PBEsol on r²SCAN+rVV10 geometries predicts that a freestanding Hf₀.₅Zr₀.₅O₂ membrane with (011) faces and 8 cation layers, derived from the monoclinic P21/c polymorph (Hf and Zr ordered in alternating planes, 1 × (O → 2 F) per face per 38 Å² surface cell) (remark: not checked against measurements) has a surface energy (mean of both faces, relative to the crystal and free HF and H2O at 0 K) of 0.25 J/m2, an energy relative to the bulk monoclinic (P21/c) phase and free HF and H2O at 0 K of 73.0 meV per cation, an energy change from the bare film (per O replaced by 2 F, taking up HF and giving off H2O, negative if favorable) of -3.074 eV and a magnitude of the difference between its faces' vacuum levels of 0.03 eV.
HSE06 on r²SCAN+rVV10 geometries gives an isolated slab with 6 metal-atom layers built from bulk P42/nmc ZrO₂ in the (001) orientation (indexing cell: 3.6 × 3.6 × 5.2 Å, surface substitution: O → 2 Cl, count on each face: 1 per 26 Å² cell) (remark: not checked against measurements; it may have no barrier to the lower form; only metastable) a surface energy (mean of both faces, relative to the crystal and free HCl and H2O at 0 K) of 1.17 J/m2, an energy relative to the bulk monoclinic (P21/c) phase and free HCl and H2O at 0 K of 409.7 meV per cation, an energy change from the bare film (per O replaced by 2 Cl, taking up HCl and giving off H2O, negative if favorable) of -0.168 eV, a magnitude of the difference between its faces' vacuum levels of 0.00 eV and a change in ionisation energy from the bare film (from the bulk band edge, mean of both faces) of 1.32 eV.
r²SCAN on r²SCAN+rVV10 geometries gives a freestanding HfO₂ membrane with (100) faces and 6 cation layers, derived from the monoclinic P21/c polymorph (double-sided HCl adsorption, 1 per side per 27 Å² cell) (remark: not checked against measurements) a surface energy (mean of both faces, relative to the crystal and free HCl at 0 K) of 0.78 J/m2, an energy relative to the bulk monoclinic (P21/c) phase and free HCl at 0 K of 219.9 meV per cation and an energy change from the bare film (per HCl taken up, negative if favorable) of -2.016 eV.